crystal	theory	energy from the start [eV]
Si: silicon with 3 H added and 1 Si removed, in charge state +1, structure cb5344	r²SCAN	-1.68